Compound, Symmetry, Case, Functional, Remark, Result
YSc2GaN4, "Pm, #6", "point defect Y_Ga[0], periodic cell with 32 atoms", HSE06 hybrid DFT, -, mean outward relaxation of the nearest neighbours around the defect 0.194 Å; max. displacement of host atoms 0.273 Å
(100) TiNi2Si2 surface, "P4/nmm, #129", 5.4 Å thin film, DFT (PBEsol), -, theoretical band-gap energy 0.00 eV
(110) Y3ScIr4 surface, "P4/mmm, #123", 9.3 Å thin film, HSE06 hybrid DFT, doubtful: it includes the strain energy of another functional's geometry, surface energy 1.71 J m-2
(001) Nb2Ni7 surface, "C2/m, #12", 5.9 Å thin film, HSE06 hybrid DFT, -, work function φ 5.04 eV
(100) CdHgZnS3 surface, "P21, #4", 6.0 Å thin film, HISS, -, CBM depth below vacuum 3.51 eV
AgCu7, "P4/mmm, #123", -, HSE06 hybrid DFT, -, density of states N(E) averaged over approximately E_F ± 0.2 eV 0.229 states/eV per atom
(110) MgRh3In2 surface, "P4/mmm, #123", 6.7 Å thin film, TM, -, density of states N(E) averaged over approximately E_F ± 0.2 eV 0.645 states/eV per atom
Hf2Pd9Sn, "P4/mmm, #123", "point defect Zr_Hf, 1/4 substitution", TASK, -, density of states N(E) averaged over approximately E_F ± 0.4 eV 0.155 states/eV per atom
Ca4Zn3Sn, R-3m, "(10-10) surface, 6.0 Å film", HSE06 hybrid DFT, -, theoretical band-gap energy 0.00 eV
Ti6AuGa5, "Immm, #71", -, HSE06 hybrid DFT, -, density of states N(E) averaged over approximately E_F ± 0.4 eV 0.586 states/eV per atom
LaY2Ni9, R-3m, -, DFT (PBEsol), -, volume per atom 14.1 Å³ per atom
Sn2Si5Ge7, "P1, #1", "point defect v_Ge[0] (site 7 of 7), periodic cell with 28 atoms", r2SCAN meta-GGA, -, theoretical HOMO-LUMO gap 0.000 eV
ordered Ag2BiSbTe0.25Se3.75, "Pm, #6", -, r2SCAN meta-GGA, -, lattice parameter a 8.274 Å; cell parameter along the b axis 8.244 Å; unit-cell parameter c 11.60 Å
MgCd3Zn2S6, "Cm, #8", -, DFT (PBEsol), -, volume per atom 22.4 Å³ per atom
Zr3Ti3FeSe2, P31m, -, r2SCAN meta-GGA, -, volume per atom 17.5 Å³ per atom
Ti2As, "Pnma, #62", "point defect Ga_As, 1/8 substitution", r2SCAN meta-GGA, -, ΔE_sub 1.87 eV